At the r2SCAN level, the (010) surface of Ta₂Ni₉Cu intermetallic (space group C2/m) (spin-restricted) shows a vacuum work function of 4.6 eV.
At the r2SCAN+rVV10 level, the (100) surface of ScGe₃Te₆ (space group P2₁/m) shows a vacuum work function of 4.7 eV.
At the r2SCAN level, the (210) surface of Zr5Te4 (space group I4/m) shows a vacuum work function of 3.5 eV.
At the r2SCAN level, the (10-11) surface of FeCo₅ intermetallic (space group P-3m1) shows a vacuum work function of 4.3 eV.
At the r2SCAN level, the (13-1) surface of Y₆Te₂S (space group P2₁/c) shows a vacuum work function of 3.0 eV.
According to r2SCAN, the (110) surface of D022 niobium trialuminide (space group I4/mmm) has a vacuum work function of 4.1 eV.
At the PBEsol level, the (510) surface of titanium silicide Ti₃Si (space group P4₂/n) shows a vacuum work function of 3.8 eV.
According to r2SCAN, the (010) surface of CrB-type CaSi (space group Cmcm) has a vacuum work function of 1.9 eV.
According to r2SCAN+rVV10, the (103) surface of Ag₃GeTe₄ (space group I-42m) has a vacuum work function of 5.1 eV.
According to r2SCAN, the (001) surface of ThAsTe (space group P4/nmm) has a vacuum work function of 4.4 eV.
According to r2SCAN, the (110) surface of praseodymium iron boride PrFe₄B₄ (space group P4₂/n) has a vacuum work function of 2.5 eV.
According to PBEsol, the (110) surface of zirconium mercury oxide Zr₃HgO (space group Pm-3m) has a vacuum work function of 3.2 eV.